Calculated properties

DFT (r2SCAN) gives Cu2Al2Se3S (space group C2) a largest longitudinal e of 0.12 C/m², a largest longitudinal d of 1.2 pC/N, a largest shear d of 1.9 pC/N, a size of hydrostatic d of 0.6 pC/N, a largest longitudinal g of 15.7 mV m/N and a largest thickness coupling k2 of 0.1 %. DFT (r2SCAN) gives the magnesium zinc cobalt sulfide MgZnCo4S8 (space group F-43m) a largest longitudinal e of 0.20 C/m², a largest longitudinal d of 1.5 pC/N, a largest shear d of 2.6 pC/N, a size of hydrostatic d of 0.0 pC/N, a largest longitudinal g of 13.5 mV m/N and a largest thickness coupling k2 of 0.2 %. DFT (r2SCAN) gives wurtz-stannite Cu2CdSiS4 a largest longitudinal e of 0.36 C/m², a largest longitudinal d of 3.9 pC/N, a largest shear d of 6.1 pC/N, a size of hydrostatic d of 0.6 pC/N, a largest longitudinal g of 45.3 mV m/N and a largest thickness coupling k2 of 1.0 %. r2SCAN+rVV10 and r2SCAN gives the silver beryllium tin selenide Ag2BeSnSe4 (space group I-4) a largest longitudinal e of 0.32 C/m², a size of hydrostatic d of 0.0 pC/N, a largest longitudinal g of 90.1 mV m/N, a largest thickness coupling k2 of 1.1 % and a largest clamped film e31f of 0.43 C/m². DFT (r2SCAN) predicts that WTe3O12 (space group P2) has a largest longitudinal e of 0.26 C/m², a largest longitudinal d of 3.6 pC/N, a largest shear d of 9.2 pC/N, a size of hydrostatic d of 0.1 pC/N, a largest longitudinal g of 41.4 mV m/N and a largest thickness coupling k2 of 0.8 %. r2SCAN+rVV10 and r2SCAN gives Hg2BeTe3 (space group Cmc21) a largest longitudinal e of 0.14 C/m², a largest longitudinal d of 3.7 pC/N, a largest shear d of 8.5 pC/N, a size of hydrostatic d of 0.9 pC/N, a largest longitudinal g of 25.9 mV m/N and a largest thickness coupling k2 of 0.2 %. DFT (r2SCAN) predicts that Ba3Pb2(BO3)3Br (space group C222_1) has a largest longitudinal e of 0.05 C/m², a largest longitudinal d of 0.8 pC/N, a largest shear d of 6.4 pC/N, a size of hydrostatic d of 0.0 pC/N, a largest longitudinal g of 5.7 mV m/N and a largest thickness coupling k2 of 0.0 %. r2SCAN+rVV10 and r2SCAN gives C5H8LiNO4 (space group P1) a largest longitudinal e of 0.47 C/m², a largest longitudinal d of 8.3 pC/N, a largest shear d of 15.1 pC/N, a size of hydrostatic d of 3.1 pC/N, a largest longitudinal g of 197 mV m/N and a largest thickness coupling k2 of 6.7 %. r2SCAN+rVV10 and r2SCAN gives SrCaZnSbAs (space group Cmc2_1) a largest longitudinal e of 0.51 C/m², a largest longitudinal d of 7.6 pC/N, a largest shear d of 13.3 pC/N, a size of hydrostatic d of 0.6 pC/N, a largest longitudinal g of 47.7 mV m/N and a largest thickness coupling k2 of 2.0 %. DFT (r2SCAN) predicts that TeO3 (space group P6_322) has a largest longitudinal e of 0.00 C/m², a largest longitudinal d of 0.0 pC/N, a largest shear d of 7.0 pC/N, a size of hydrostatic d of 0.0 pC/N, a largest longitudinal g of 0.0 mV m/N and a largest thickness coupling k2 of 0.0 %. r2SCAN+U and HSE06 predicts that the tantalum vanadium molybdenum oxide TaV2MoO6 (space group R3) has a largest longitudinal e of 0.79 C/m², a largest longitudinal d of 4.2 pC/N, a largest shear d of 8.0 pC/N, a size of hydrostatic d of 1.8 pC/N, a largest longitudinal g of 30.3 mV m/N and a largest thickness coupling k2 of 1.5 %. r2SCAN+rVV10 and r2SCAN gives C4H8ClLiO2 (space group P2_12_12_1) a largest longitudinal e of 0.00 C/m², a largest longitudinal d of 0.2 pC/N, a size of hydrostatic d of 0.0 pC/N, a largest thickness coupling k2 of 0.0 %, a largest shear thickness coupling k2 of 0.0 % and a largest clamped film e31f of 0.01 C/m². r2SCAN and HSE06 predicts that the gadolinium yttrium oxide Gd3Y5O12 (space group P1) has a largest longitudinal e of 0.03 C/m², a largest longitudinal d of 0.1 pC/N, a largest shear d of 0.2 pC/N, a size of hydrostatic d of 0.2 pC/N, a largest longitudinal g of 1.2 mV m/N and a largest thickness coupling k2 of 0.0 %. r2SCAN+rVV10 and r2SCAN predicts that Ag3SbSe2S2 (space group C2) has a largest longitudinal e of 0.42 C/m², a largest longitudinal d of 13.7 pC/N, a largest shear d of 19.8 pC/N, a size of hydrostatic d of 6.1 pC/N, a largest longitudinal g of 112 mV m/N and a largest thickness coupling k2 of 2.6 %. r2SCAN+U and HSE06 gives ZnFeO(PO4) (space group Cc) a largest longitudinal e of 2.62 C/m², a largest longitudinal d of 18.0 pC/N, a largest shear d of 18.4 pC/N, a size of hydrostatic d of 10.6 pC/N, a largest longitudinal g of 70.1 mV m/N and a largest thickness coupling k2 of 14.6 %. r2SCAN+rVV10 and r2SCAN gives CuH10C10P2O2I (space group C2) a largest longitudinal e of 0.11 C/m², a largest longitudinal d of 5.2 pC/N, a size of hydrostatic d of 3.1 pC/N, a largest longitudinal g of 139 mV m/N, a largest clamped film e31f of 0.05 C/m² and a largest harvesting figure of 0.07 GPa. r2SCAN+rVV10 and r2SCAN gives the potassium sulfide K2S5 (space group P2_12_12_1) a largest longitudinal e of 0.01 C/m², a largest longitudinal d of 0.4 pC/N, a largest shear d of 8.2 pC/N, a size of hydrostatic d of 0.0 pC/N, a largest longitudinal g of 6.5 mV m/N and a largest thickness coupling k2 of 0.0 %. DFT (r2SCAN) predicts that MgS (space group R3m) has a largest longitudinal e of 0.47 C/m², a largest longitudinal d of 8.1 pC/N, a largest shear d of 12.0 pC/N, a size of hydrostatic d of 0.4 pC/N, a largest longitudinal g of 130 mV m/N and a largest thickness coupling k2 of 3.9 %. r2SCAN+rVV10 and r2SCAN gives Ge2O3(SO4) (space group Pmn21) a largest longitudinal e of 0.40 C/m², a largest longitudinal d of 10.5 pC/N, a largest shear d of 16.5 pC/N, a largest longitudinal g of 183 mV m/N, a largest thickness coupling k2 of 4.4 % and a largest shear thickness coupling k2 of 4.9 %. DFT (r2SCAN) gives Be2TeSe (space group P-4m2) a largest longitudinal e of 0.33 C/m², a largest longitudinal d of 2.7 pC/N, a largest shear d of 4.8 pC/N, a size of hydrostatic d of 0.0 pC/N, a largest longitudinal g of 37.8 mV m/N and a largest thickness coupling k2 of 1.0 %. DFT (r2SCAN) predicts that BaGa4O7 (space group Pmn21) has a largest longitudinal e of 2.09 C/m², a largest longitudinal d of 30.0 pC/N, a largest shear d of 24.7 pC/N, a size of hydrostatic d of 24.3 pC/N, a largest longitudinal g of 180 mV m/N and a largest thickness coupling k2 of 36.0 %. DFT (r2SCAN) gives Cu2CdSiSe4 (space group I-42m) a largest longitudinal e of 0.17 C/m², a largest longitudinal d of 2.4 pC/N, a largest shear d of 5.2 pC/N, a size of hydrostatic d of 0.0 pC/N, a largest longitudinal g of 23.8 mV m/N and a largest thickness coupling k2 of 0.3 %. r2SCAN+rVV10 and r2SCAN predicts that Ba2GeS5 (space group Cm) has a largest longitudinal e of 0.52 C/m², a largest longitudinal d of 16.4 pC/N, a largest shear d of 43.3 pC/N, a size of hydrostatic d of 5.8 pC/N, a largest longitudinal g of 131 mV m/N and a largest thickness coupling k2 of 3.1 %. DFT (r2SCAN) predicts that TiTa(PO4)3 (space group R3c) has a largest longitudinal e of 0.07 C/m², a largest longitudinal d of 1.4 pC/N, a largest shear d of 1.4 pC/N, a size of hydrostatic d of 1.0 pC/N, a largest longitudinal g of 14.4 mV m/N and a largest thickness coupling k2 of 0.1 %. r2SCAN+rVV10 and r2SCAN predicts that MgSnAsP (space group Cc) has a largest longitudinal e of 0.14 C/m², a largest longitudinal d of 2.0 pC/N, a largest shear d of 3.7 pC/N, a size of hydrostatic d of 0.3 pC/N, a largest longitudinal g of 19.6 mV m/N and a largest thickness coupling k2 of 0.2 %. DFT (r2SCAN) predicts that Zn2Ge2AsP3 (space group C2) has a largest longitudinal e of 0.12 C/m², a largest longitudinal d of 0.8 pC/N, a largest shear d of 1.7 pC/N, a size of hydrostatic d of 0.4 pC/N, a largest longitudinal g of 7.3 mV m/N and a largest thickness coupling k2 of 0.1 %. PBEsol+U predicts that the calcium ruthenium oxide CaRuO3 (space group P6_322) has a largest longitudinal e of 0.04 C/m², a largest longitudinal d of 0.2 pC/N, a largest shear d of 3.2 pC/N, a size of hydrostatic d of 0.0 pC/N, a largest longitudinal g of 1.9 mV m/N and a largest thickness coupling k2 of 0.0 %. r2SCAN+U and HSE06 gives Co2VO3(PO4) (space group Cm) a largest longitudinal e of 2.14 C/m², a largest longitudinal d of 20.6 pC/N, a largest shear d of 25.2 pC/N, a size of hydrostatic d of 6.9 pC/N, a largest longitudinal g of 110 mV m/N and a largest thickness coupling k2 of 15.9 %. DFT (r2SCAN) gives Ca2Al2SiO7 (space group P-42_1m) a largest longitudinal e of 0.30 C/m², a largest longitudinal d of 3.4 pC/N, a largest shear d of 8.6 pC/N, a size of hydrostatic d of 0.0 pC/N, a largest longitudinal g of 43.5 mV m/N and a largest thickness coupling k2 of 0.6 %. r2SCAN+rVV10 and r2SCAN predicts that Mg2TeS (space group P3m1) has a largest longitudinal e of 0.57 C/m², a largest longitudinal d of 12.2 pC/N, a largest shear d of 17.9 pC/N, a size of hydrostatic d of 2.1 pC/N, a largest longitudinal g of 158 mV m/N and a largest thickness coupling k2 of 6.0 %. r2SCAN+U and HSE06 gives Zn2VO(PO4)2 (space group I4cm) a largest longitudinal e of 0.43 C/m², a size of hydrostatic d of 1.3 pC/N, a largest longitudinal g of 244 mV m/N, a largest thickness coupling k2 of 2.5 %, a largest clamped film e31f of 1.00 C/m² and a largest harvesting figure of 13.1 GPa. r2SCAN+U and HSE06 predicts that the gallium chromium molybdenum oxide GaCrMoO6 (space group P4_2nm) has a largest longitudinal e of 0.52 C/m², a largest longitudinal d of 2.0 pC/N, a largest shear d of 4.7 pC/N, a size of hydrostatic d of 1.1 pC/N, a largest longitudinal g of 8.5 mV m/N and a largest thickness coupling k2 of 0.4 %.